DFT results

* GaPtMo (#65), [100] axis strained uniaxially by +2%: HSE06 (remark: doubtful: it relaxed to a cell whose proportions differ from the given one's by over 8%) density of states within about 0.2 eV of the Fermi energy 0.291 states/eV per atom, strain-induced change in total energy 0.661 meV atom⁻¹, σ (uniaxial, tension positive) 0.607 GPa
* NiCo₃Hf₂Si₄ (#21): MS1 calculated energy band gap 0.0 eV
* Ca₄As₂HBr (#160), R3m ordered phase, 20% dissimilar pairs: r²SCAN atomic volume 26 Å³/atom
* Pd₄FeMn₃ (#10): PET-OMat-S (machine-learned potential) G_VRH 46.36 GPa, Hill-averaged Young's modulus 122.8 GPa, VRH Poisson's ratio 0.324, polycrystalline longitudinal sound velocity 4.425 km/s, vt (polycrystal) 2.258 km/s, Debye characteristic temperature from elastic data 307.1 K